DFT results

We ran r²SCAN on B1 MgO and found that its elastic shear modulus is 135 GPa and its Young's modulus is 319 GPa. As measured, MgO (Fm-3m) has a shear modulus of 130.2 GPa (periclase (rocksalt), 298 K, adiabatic) and a Young's modulus of 310 GPa (ceramic, 298 K). We ran PBEsol, with HSE06's band energies on InSiTe3 in P-31m (carriers: electrons) and found that its percentage of n-type resistivity due to acoustic-phonon scattering, rounded to the nearest 5% is 10 % and its electron density-of-states effective mass (HSE06) is 1.02 m_e. We ran r²SCAN on HfN6Ta3 in P21/m and found that its formation energy per atom is -1.38 eV/atom. When IPZn2 in I-42d is calculated with r²SCAN, the ΔE (α-NaFeO2 type − this phase) is 287 meV/atom. We ran r²SCAN on the (041) surface of AlHf2Nb in Cmcm and found that its E_vac − EF is 3.88 eV. We ran r2SCAN+DMFT at 600 K with a fixed double counting, paramagnetic on Ga3Ti2Zn in Cmmm and found that its DMFT gap in the paramagnetic phase is 0.0 eV, its DMFT mass enhancement 1/Z is 1.15, its DMFT Sommerfeld coefficient Cel/T per formula unit is 6.2 mJ/(mol K²), its instantaneous local moment from dynamical mean-field theory is 1.601 Bohr magnetons and its DMFT local moment m_loc on long timescales is 0.10 Bohr magnetons. When Ba2S4Si in Pnma is calculated with r²SCAN, the elastic shear modulus is 16 GPa and the Young's modulus is 43 GPa. When CoGa2O4 in P4122 is calculated with r2SCAN+U, the calculated lowest direct bandgap is 2.07 eV. We ran r2SCAN+rVV10 on BaCaP4O12 in P21/c and found that its density ρ is 3.28 g/cm^3, its decomposition energy (negative if stable) is -1 meV/atom and its cohesive energy is 5.71 eV/atom. When CoO4Sr2 in I4/mmm (j: 1.05, double counting: following, bands: r2scan, kelvin: 600) is calculated with r2SCAN+DMFT at 600 K with J = 1.05 eV, paramagnetic, the DMFT gap in the paramagnetic phase is 0.0 eV and the max. local √⟨m_z²⟩ (DMFT) is 1.565 Bohr magnetons. We ran HSE on Sr(SCN)2 in C2/c and found that its calculated lowest direct bandgap is 5.08 eV. We ran r²SCAN on the (01-12) surface of MnIr2Ga4 in R-3m and found that its specific surface energy is 1.27 J/m^2. We ran a photovoltaic cell's simulation (drift-diffusion, with HSE06's gap and AMSET on r2SCAN's bands) on LiP3Si3 in Pbam (light: 520, lifetime: 1, gap: HSE06, bands: semilocal) and found that its power conversion efficiency under 520 nm laser illumination is 34.7 %, its open-circuit voltage under 520 nm laser illumination is 1.34 V, its short-circuit current per unit incident power under 520 nm laser illumination is 339 mA/W and its J–V curve fill factor at a laser wavelength of 520 nm is 77 %. We ran PBEsol+DMFT at 600 K with a fixed double counting, paramagnetic on VNiAl in P4mm (double counting: fixed, bands: pbesol, kelvin: 600) and found that its DMFT gap in the paramagnetic phase is 0.0 eV, its DMFT mass enhancement 1/Z is 1.63, its DMFT Sommerfeld coefficient Cel/T per formula unit is 14.6 mJ/(mol K²), its max. long-lived local moment mz (DMFT, PM phase) is 0.88 Bohr magnetons and its max. local √⟨m_z²⟩ (DMFT) is 2.06 Bohr magnetons. We ran r²SCAN on HfNTiZn in Cmcm and found that its formation energy per atom is -1.05 eV/atom. When CaGe2Ni2 in I4/mmm is calculated with GGA-PBEsol, the V/N is 16.1 Å3/atom. We ran r²SCAN on Mn4Fe3 in P1 and found that its maximum local moment m_max is 3.58 Bohr magnetons, its magnetization is 1.10 T and its unsigned degree of spin polarisation at EF is 24 %. We ran HSE06+D3 on ClF2OP in Pnma and found that its calculated lowest direct bandgap is 7.48 eV, its density ρ is 2.18 g/cm^3 and its decomposition energy (negative if stable) is 10 meV/atom. When CuHf3Si3 in C2/m is calculated with r²SCAN, the bulk modulus is 163 GPa. We ran G0W0 from HSE06 on chalcopyrite-type P2SiZn and found that its minimum direct gap minus fundamental gap (G0W0 on HSE06) is 0.00 eV. We ran r²SCAN on Gd4Te7 in P-42m (remark: the magnetic order is undecided) and found that its maximum local moment m_max is 7.06 Bohr magnetons, its magnetization is 0.00 T, its unsigned degree of spin polarisation at EF is 0.00 % and its energy change from FM to the most stable non-FM ordering is -2 meV per magnetic atom. When CaInP in P4/nmm is calculated with r2SCAN+rVV10, the V/N is 25.4 Å3/atom. When NbO3Sr in Pnma is calculated with r2SCAN+DMFT at 600 K, the relative DMFT spectral weight of the magnetic ions at the poorer gap edge (taken as 0 for no gap or a gap set by a wide band) is 0.00 %. We ran diffusion Monte Carlo on cohesion (with LDA's fixed nodes, against r2SCAN+rVV10) on O5Te2 in P21 and found that its DMC correction to the cohesive energy is -0.47 eV/atom.